crystal & space group & method & result \\
\hline
hexagonal In$_2$La & P6/mmm & r2SCAN & electrons per atom (filled shells, In 5p) 2.0; band centre from the Fermi level (filled shells, In 5p) -2.44 eV \\
tetragonal AsBaCa & I4/mmm & r2SCAN+rVV10 & bulk modulus 35 GPa \\
tetragonal Bi$_4$PdRh$_3$Sr$_2$ & P$\bar{4}$m2 & r2SCAN+rVV10 & reflectance (450 nm) 34 %; reflectance (550 nm) 44 %; reflectance (633 nm) 51 %; reflectance (650 nm) 51 % \\
triclinic Al$_9$B$_2$CrO$_{18}$ & P1 & r2SCAN+U & mean Bader basin volume (Al) 3.4 Å³; mean Bader basin volume (Cr) 7.6 Å³; mean Bader basin volume (B) 1.7 Å³; mean Bader basin volume (O) 15.6 Å³ \\